| Crystal | Symmetry | Theory | Remark | top zone-centre optical mode [cm-1] |
|---|---|---|---|---|
| Hg₅STe₄ | Imm2, No. 44 | PET-OMAD-S (machine-learned potential) | without LO-TO splitting | 238 |
| Cd5HgSe3Te3 | Cm | Stillinger-Weber (force field) | without LO-TO splitting | 234 |
| Sn₃S₄Se₂ | C2/m, No. 12 | PET-MAD-S 1.6+D3(BJ) (machine-learned potential) | without LO-TO splitting | 331 |
| AuCuAl4 | I422 | EAM (force field) | without LO-TO splitting | 260 |